First-principles data

crystal, space group, method, mean bond length between the Ag site and its 6 nearest neighbours [Å]
La2Ag2ON3, "Pm, No. 6", DFT-PBEsol, 2.431